First-principles data

At the PBEsol on HSE06 geometries level, Os substituting for Si (Os$_\text{Si}$) in beta-N$_4$Si$_3$ (charge state +2, S = 1, approximately Cs symmetry) (remark: the ground state is unsure) shows a net spin magnetization summed over all N sites of 0.97 electrons, a net spin magnetization summed over all Os sites of 0.92 electrons and a net spin magnetization summed over all Si sites of 0.11 electrons.